Computed values

compound & case & method & remark & layer-resolved density of states at E_F for cation layer 13 [per eV per cation] & layer-resolved density of states at E_F for cation layer 14 [per eV per cation] & layer-resolved density of states at E_F for cation layer 15 [per eV per cation] & layer-resolved density of states at E_F for cation layer 16 [per eV per cation] & layer-resolved density of states at E_F for cation layer 17 [per eV per cation] \\
\hline
short-circuited capacitor of tetragonal P4mm BaTiO3 (001) between a SrO-terminated SrRuO3(001) bottom electrode and a SrO-terminated SrVO3(001) top electrode & 17 cation planes thick, ending in TiO2, cubic perovskite SrRuO3 and cubic perovskite SrVO3 strained to fit the film, abrupt single-domain model, polarized away from the top interface, planes counted from the interface that the polarization points away from & r2SCAN+rVV10 & not checked against measurements & 0.00030 & 3e-05 & 0.0043 & 0.0013 & 0.074 \\
shorted metal/ferroelectric/metal capacitor with a tetragonal BaTiO3 (001) film (space group P4mm) between a SrO-ended SrRuO3(001) bottom contact and an Au(001) top contact & 17 cation planes thick, ending in TiO2, cubic perovskite SrRuO3 and fcc Au strained to fit the film, abrupt single-domain model, polarized away from the top interface, reached by spontaneous reversal from the opposite polarity, planes counted from the interface that the polarization points away from & r2SCAN+rVV10 & not checked against measurements & 0.00053 & 3.7e-05 & 0.0060 & 0.0012 & 0.080 \\